Calculated properties

Calculations on an In atom (bonded to 6 O; 2.77 Å from the defect) at interstitial H (charge -1; as a hydroxyl; nearest metals In at 2.6 Å, Ga at 2.7 Å, In at 2.8 Å, Ga at 2.8 Å and In at 2.8 Å) in In-Ga-Zn oxide (amorphous, 2:2:1 metal atomic ratio) with LAK on r2SCAN geometries (remark: such values missed their lab check, which had only other elements; a learned potential made the glass; metals trap two of the electrons, and in HSE06 such forms are almost never as stable as charge +1; includes a lasting rearrangement of the glass) yield a ¹¹⁵In C_Q of -113 MHz.
With DFT-r2SCAN, we obtain for interstitial Na in β-Si3N4 [P63/m] (charge +1) (remark: rough, as an atom is too loosely held to be harmonic) a force constant k of the Na–N stretch (3 nearest N atoms) of 0.6 eV/Å² and a Na–N stretching force constant for the 4th to 6th nearest N atoms of 0.3 eV/Å².
Calculations on the (V_O–Ga_Ti) defect complex in rutile TiO2 (charge +1, atom: Ti with 5 O at 1.78 to 1.93 Å, 2.3 Å from the defect) with r2SCAN ΔSCF (remark: such values missed their lab check, which had only other elements) yield a Ti 2p core-electron binding energy shift (ΔCEBE) relative to the pristine lattice of -0.31 eV, a Ti 2p initial-state CLS vs. defect-free bulk of -0.47 eV and a final-state term of the Ti 2p CLS (referenced to the defect-free bulk) of 0.16 eV.
With HSE06 on r2SCAN geometries, we obtain for an In atom (neighbours O at 2.04, 2.11, 2.12, 2.14 and 2.28 Å; nearest metal Zn at 3.04 Å; 2.24 Å from the defect) at an O vacancy with one H 2.7 Å away (charge 0; as H on metal; the missing O was bonded to 2 In and 1 Zn; the metals nearest to the vacant site are In at 1.7 Å, Zn at 2.1 Å, In at 2.2 Å, In at 3.1 Å and Zn at 3.7 Å) in amorphous indium-zinc oxide (1:1 In:Zn) (remark: a learned potential made the glass; this form is never the stable one in HSE06) a s-projected atomic spin population (PAW sphere) of 0.001 electrons, a p-projected spin density integrated over the atomic PAW sphere of 0.002 electrons and a d-projected spin population within the atomic PAW sphere of 0.004 electrons.
Calculations on an O atom (bonded to 3 Ga; 3.21 Å from the defect) at interstitial H (charge -1; as a hydroxyl; nearest metals Ga at 2.4 Å, Ga at 2.4 Å, Ga at 2.7 Å, Zn at 2.8 Å and Ga at 3.1 Å) in amorphous gallium-zinc oxide (2:1 Ga:Zn) with HSE06 on r2SCAN geometries (remark: such values missed their lab check; a learned potential made the glass; metals trap two of the electrons; includes a lasting rearrangement of the glass) yield a C_Q(¹⁷O) of 5.78 MHz.
Calculations on the short-circuited CoSi2/o-Hf0.5Zr0.5O2/CoSi2 heterostructure (polar Pca2_1 phase, Si-terminated electrodes, all layers (001)-oriented) (8 cation planes thick, ordered alloy, fluorite-type CoSi2 strained to fit the film, abrupt single-domain model, polarization counted from cubic fluorite, with 1/2 O added and 1/2 H added for each outermost cation at its top interface, polarized toward the top interface) with LDA on r2SCAN+rVV10 geometries (remark: not checked against measurements; the electrode is strained by up to 5.1%; an electrode reconstructed; electrons in the film probably pin an interface's barrier) yield a ΔΦBn (top interface, vs. stoichiometric interface) of -0.87 eV.
With DFT-r2SCAN, we obtain for an O atom (bonded to 3 In and 1 Zn at 2.06 to 2.20 Å) in amorphous indium-zinc oxide (1:2 In:Zn) (defect-free, melt-quenched sample 7) (remark: such values missed their lab check; a learned potential made the glass) a C_Q(¹⁷O) of -0.89 MHz and an electric-field-gradient (EFG) asymmetry η of 0.34.
With r2SCAN on r2SCAN+rVV10 geometries, we obtain for a C atom (in a molecule with no bond to the surface; bonded to 3 H and C; one of 3 alike) of intact adsorbed tBuNHNH2 on α-cristobalite SiO2(101) with 4.9 single silanols per nm² (coverage 0.61 per nm²) a Bader charge on C in the ground state of -0.01 e, a QTAIM charge of C in the presence of the core hole, including the hole's charge of -1.10 e, a core-hole-induced increase in the adsorbate's Bader electron count (overestimates CT) of 0.05 and a peak-to-peak variation of the initial-state carbon 1s shift among like atoms of 0.34 eV.
Calculations on Be_Al in α-Al2O3 (charge +1, spin 1, about C1 symmetry, nucleus: O with 4 Al at 1.87 to 2.03 Å, 2.48 Å from the atom with the most spin) with DFT-HSE06 yield a p-projected spin magnetization within the atom's PAW sphere of 0.107 electrons.
With DFT-HSE06, we obtain for a vacant O site near the interface of (001)-oriented monoclinic ZrO2 on amorphous SiO2 (d = 1.8 Å from interface 2 into the monoclinic ZrO2 layer, site with 3 Zr nearest neighbours) (remark: one site in one model; not converged with the cell's size; this method missed its lab check) an effective electron correlation energy, U_eff, of the defect in charge state +1 of 0.06 eV.
With LAK on r2SCAN geometries, we obtain for a Ga atom (bonded to 4 O; to 5 O without the defect; 2.64 Å from the defect) at an O vacancy holding two H (charge +2; as one H on metal and a hydroxyl; the missing O was bonded to 3 Ga; nearest metals Ga at 1.6 Å, Ga at 2.6 Å, Ga at 3.0 Å, Ga at 3.3 Å and Ga at 3.3 Å) in amorphous Ga-Zn oxide (Ga:Zn = 5:1) (remark: such values missed their lab check; a learned potential made the glass) a ⁷¹Ga C_Q of 21.3 MHz.
Calculations on Ir_In in cubic In2O3 (charge +2, spin 1, on the In site with 6 O at a mean 2.18 Å, about Ci symmetry, nucleus: Ir with 6 O at 1.90 to 2.02 Å, part of the defect and with the most spin) with DD-PBE0 on HSE06 geometries yield a Voronoi spin population of the atom of 1.251 electrons.
With transition-state theory on rev-vdW-DF2//r2SCAN+rVV10, we obtain for the reaction O-H* + O-ZnCl* → (O)2Zn* + HCl (later ligand exchange; following O-H* + ZnCl2 → O-ZnCl* + HCl; the grafted Zn is bonded to one O and one OH of the surface) on hexagonal (wurtzite) ZnO(0001), hydroxylated with 5.6 bridging OH per nm² (cell area 1.08 nm²) (remark: r2SCAN+rVV10 missed its lab check on barriers; the polar slab has an unscreened field; the products lie above the transition state; the saddle may be that of another motion) a decimal log of the per-second rate constant for surmounting the reaction barrier at 100 °C of -16.7, a decimal log of the per-second rate constant for surmounting the reaction barrier at 200 °C of -10.2, a decimal log of the per-second rate constant for surmounting the reaction barrier at 300 °C of -6.0 and a decimal log of the per-second rate constant for surmounting the reaction barrier at 400 °C of -3.0.
With r2SCAN+rVV10, we obtain for one H2 molecule in amorphous MgAl2O4 (at one cell's bottleneck, in a ring of 2 Al, 2 Mg and 4 O atoms, centred 1.18 Å from the nearest atom of the undisturbed glass, closest contact H to Mg 1.86 Å) (remark: a learned potential made the glass; bonds of the glass change) a jump length across the barrier of 3.7 angstrom, a maximum net displacement of a glass atom in the jump over the barrier of 1.2 angstrom, an energy barrier for that single jump from its higher-energy side at coarser settings of 1.01 eV and an activation energy for that single hop out of the deeper well (coarser computational settings) of 1.41 eV.
With DFT-HSE06, we obtain for Ni_Zr in monoclinic ZrO2 (charge +1, spin 1/2, about C1 symmetry, nucleus: Zr with 7 O at 2.04 to 2.26 Å, 4.23 Å from the atom with the most spin) (remark: hardly checked against measurements for such a metal; a lower, rearranged state exists; the isotropic part lacks core polarization) a b(⁹¹Zr) (axial hf coupling, A∥ = a + 2b) of -0.28 MHz.
With a mean-field microkinetic model on r2SCAN+rVV10//rev-vdW-DF2 (worse than guessing on published processes), we obtain for thermal ALD of W on W(110) from WOF4, then (CH3)2NNH2 (doses: 10 Pa for 2 s then 100 Pa for 10 s, with 5 s purges) (remark: this model missed its lab check; saturation is unsure, as dense layers rebuild the surface; no growth of W, with solid C favoured; that may be false, as this functional puts deposition too far uphill) a net W atom uptake per ALD cycle at 100 °C of 0.00 atoms/nm² and a net W atom uptake per ALD cycle at 300 °C of 0.00 atoms/nm².
Calculations on cleavage on the (311) plane of C [Fd-3m] (cut between atomic planes 0.80 Å apart) with DFT-r2SCAN (remark: on a k-mesh that may miss the band edges) yield a theoretical Eg with the two halves rigidly pulled apart by 0.15 Å of 4.05 eV, a theoretical Eg with the two halves rigidly pulled apart by 0.3 Å of 3.04 eV, a theoretical Eg with the two halves rigidly pulled apart by 0.45 Å of 1.58 eV, a theoretical Eg with the two halves rigidly pulled apart by 0.55 Å of 0.58 eV, a theoretical Eg with the two halves rigidly pulled apart by 0.6 Å of 0.10 eV and a theoretical Eg with the two halves rigidly pulled apart by 0.8 Å of 0.00 eV.
With DFT-r2SCAN, we obtain for an In atom (bonded to 7 O at 2.14 to 2.40 Å) in amorphous indium-gallium oxide (3:1 In:Ga) (defect-free, melt-quenched sample 5) (remark: such values missed their lab check, which had only other elements; a learned potential made the glass) a ¹¹⁵In C_Q of -191 MHz and an electric-field-gradient (EFG) asymmetry η of 0.49.
With RPBE//rev-vdW-DF2, we obtain for atomic I adsorbed on Si-terminated MnP-type RhSi(011) (axes b < a < c) precovered with 8.2 I per nm² (1.58 nm² cell) (remark: the same calculation in rev-vdW-DF2 missed its lab check on clean surfaces; the layer rearranges into a higher form than its reference, and a lower one may exist) an adsorption energy (negative values indicate binding) of -0.26 eV and a shift in adsorption energy vs. the clean surface (positive if weaker) of 1.65 eV.
With PBE0-D3(BJ)//ωB97X-D3(BJ), we obtain for the gas-phase protolysis Cu(hfac)(cod) + HI → Cu(cod)I + Hhfac (Hhfac: hexafluoroacetylacetone (enol), cod: 1,5-cyclooctadiene, hfac: hexafluoroacetylacetonate) (remark: the same calculation in ωB97M-V missed its lab check on activation energies) a ΔH‡ (298 K, singlet path, vs. separated reactants) of 4.5 kJ/mol.
Calculations on O2 adsorbed on hydroxylated MgO(111), with 13.1 bridging OH per nm² (coverage 1.09 per nm², intact) with rev-vdW-DF2//r2SCAN+rVV10 (remark: not checked against measurements; the gap nearly closes, so it's sensitive to the cell and method) yield an E_ads (negative for stable adsorption) of -0.15 eV.
Calculations on a Zn atom (bonded to 4 O; 3.26 Å from the defect) at an O vacancy holding one H (charge +1; as H on metal; the missing O was bonded to 1 Ga and 3 Zn; nearest metals Zn at 2.0 Å, Zn at 2.2 Å, Ga at 2.3 Å, Zn at 2.7 Å and Zn at 3.3 Å) in amorphous In-Ga-Zn oxide (In:Ga:Zn = 2:1:2) with DFT-r2SCAN (remark: such values missed their lab check; a learned potential made the glass) yield a ⁶⁷Zn quadrupolar coupling constant C_Q of -14.1 MHz and an electric-field-gradient (EFG) asymmetry η of 0.41.
Calculations on the CHCHCCHC/Ir(100) adsorption system with rev-vdW-DF2 yield a shortest C-Ir distance (adsorbate C, surface Ir) of 1.93 angstrom, a longest carbon-carbon bond length in the adsorbate of 1.45 angstrom and a longest C-H bond length in the adsorbate of 1.10 angstrom.
With DFT-r2SCAN, we obtain for a •N=Si2 center near the interface of Si3N4 on Si(001) (1.6 Å into the amorphous Si3N4 from interface 1, total charge 0, reaction: N-H → bare N + H in a nearby bond) (remark: one path at one site in one model; the bonds that change differ from those named; the products have a lower arrangement; only H's modes are counted; not checked against measurements) a forward-barrier shift from zero-point motion with hydrogen of -0.199 eV, a ZPE(TS) − ZPE(initial state), D isotope of -0.141 eV, a ZPVE correction to the reverse reaction barrier with H of -0.053 eV, a ZPE(transition state) − ZPE(final state) for deuterium of -0.038 eV, a ΔZPE of reaction for H of -0.146 eV and a ZPE correction to the reaction energy (D) of -0.103 eV.
Calculations on AlH(CH3)* → Al(CH3)* + H* on the Al-terminated Ni2Al3(10-11) surface with harmonic transition-state theory on optB88-vdW//rev-vdW-DF2 (remark: the same calculation in rev-vdW-DF2 missed its lab check on barriers) yield a log10 of the rate constant of the forward reaction in s⁻¹ at 200 °C of 10.8, a log10 of the rate constant of the forward reaction in s⁻¹ at 300 °C of 11.2, a log10 of the rate constant of the forward reaction in s⁻¹ at 400 °C of 11.5 and a log10 of the site-normalized backward rate constant in s⁻¹ at unit coverages, 300 °C of 9.7.
Calculations on an O atom (bonded to 3 In and 1 Ga at 1.89 to 2.49 Å) in amorphous In-Ga oxide (In:Ga = 2:1) (defect-free, quenched sample 7) with DFT-r2SCAN (remark: such values missed their lab check; a learned potential made the glass) yield a C_Q(¹⁷O) of -4.19 MHz and an electric-field-gradient (EFG) asymmetry η of 0.21.
With HSE06 on r2SCAN+rVV10 geometries, we obtain for Gd-doped polar orthorhombic HfO2 (Pca2₁) with Gd on 12.5% of cation sites and charge-compensating vacancies on 3.12% of O sites ((001) thin film, in-plane biaxial strain 0%, one Hf28Gd4O62 quasirandom supercell, homogeneous ferroelectric switching with the path passing through the tetragonal polymorph) (remark: 4f levels left out) a theoretical bandgap energy (at the transition state) of 5.58 eV.
With r2SCAN-D4//ωB97X-D3(BJ), we obtain for the gas-phase ion-pair formation e⁻ + W(C2Me2)(CO)5 → W(C2Me2)(CO)4⁻ + CO⁺ + e⁻ (C2Me2: 2-butyne) (remark: not checked against measurements) a thermochemical threshold at 0 K of 13.66 eV.
Calculations on N_Sb in GaSb (neutral charge state) with DFT-PBEsol yield a N–Ga distance to the 4 nearest Ga neighbors of 2.10 angstrom.
Calculations on Cu_Hf in zircon-type HfSiO4 (charge -2, spin 1/2, about C2v symmetry, nucleus: Cu with 4 O at 2.06 to 2.11 Å, part of the defect and with the most spin) with DFT-HSE06 yield a Voronoi spin population of the atom of 0.848 electrons, a s-projected spin magnetization within the atom's PAW sphere of 0.009 electrons and a d-orbital spin population in the atom's PAW sphere of 0.845 electrons.
With DFT-r2SCAN, we obtain for Ru migration by the vacancy mechanism in TaN [P-62m] (on Ta's site, paired with a vacancy of Ta) (remark: not checked against measurements; may not be converged with the cell's size) a solute–vacancy binding energy (positive = attractive) of 0.00 eV.
Calculations on a Ga atom (neighbours O at 1.80, 1.82, 1.88 and 1.95 Å; nearest metal In at 2.98 Å; 2.46 Å from the defect) at interstitial H (charge +1; as a hydroxyl; nearest metals Ga at 2.5 Å, In at 2.6 Å, In at 2.7 Å, In at 2.8 Å and In at 2.8 Å) in In-Ga-Zn oxide (amorphous, 3:2:1 metal atomic ratio) with LAK on r2SCAN geometries (remark: such values missed their lab check; a learned potential made the glass; the sign means little, as η is near 1) yield a ⁷¹Ga C_Q of 23.9 MHz and an electric-field-gradient (EFG) asymmetry η of 0.93.